First-principles data

Compound; Case; Method; Remark; Strain derivative of the defect formation energy, dE_f/dε, for biaxial tension in the (001) plane, q = -1, E_F at the VBM [meV/%]; Strain coefficient of the formation energy for uniaxial stress along [100], tension positive, charge state q = -1, E_F = VBM [meV/%]
m-hafnium(IV) oxide; Te(O) center, in its lowest form at each charge; DD-r2SCAN; "the supercell may bias an open shell's anisotropy; not checked against measurements"; -495; -143